alpha-molybdenum diboride (at 5 GPa) was studied in DFT-PBEsol, where its relative volume variation equals -1.493 %. α-aluminium hydride (at 10 GPa) was studied in DFT-PBEsol, where its relative volume variation equals -16.16 %. B2PSb [P-4m2] (at 8 GPa) was studied in DFT-PBEsol, where its relative volume variation equals -5.284 %. Within DFT-PBEsol, hexagonal InGaO3 [P63/mmc] (at 6 GPa) is found to have a relative volume variation of -2.958 %. delafossite CuAlO2 [R-3m] (at 8 GPa) was studied in DFT-PBEsol, where its relative volume variation equals -4.146 %. rhombohedral sodium azide (at 10 GPa) was studied in DFT (r2SCAN), where its relative volume variation equals -19.69 %. Within DFT-PBEsol, AlB2-type hafnium diboride [P6/mmm] (at 10 GPa) is found to have a relative volume variation of -3.481 %. wurtzite zinc(II) oxide (at 8 GPa) was studied in DFT-PBEsol, where its relative volume variation equals -4.755 %.